Simulation summary

C15H13Cl2NOS (space group P-1, triclinic) / r2SCAN+rVV10 shifted to the HSE06 gap / n (λ = 589 nm, E at 36° to b) 1.59 / refractive index n at 24° from [100] (λ = 589 nm) 2.04 / index of refraction at 589 nm for light polarized 30° from the c-axis 3.34
Ba4AsPBr2 (space group P2/m) / r2SCAN+rVV10 shifted to the HSE06 gap / refractive index along c* at a wavelength of 589 nm 2.68 / refractive index n along [010] at λ = 589 nm 2.71 / refractive index at 589 nm for light polarized along a 2.71
Ag3Cr(NH3)6(CN)6·2H2O (space group P-1, triclinic) / r2SCAN+rVV10 shifted to the HSE06 gap / n (λ = 589 nm, E at 52° to b) 1.72 / refractive index n at 27° from [100] (λ = 589 nm) 1.75 / index of refraction at 589 nm for light polarized 32° from the c-axis 1.81
I6 Na2 Pm1 Rb1 (space group R3, rhombohedral) / r2SCAN+rVV10 shifted to the HSE06 gap / ordinary index no at 589 nm (E ⊥ c) 1.94 / n (E ∥ c, λ = 589 nm) 1.95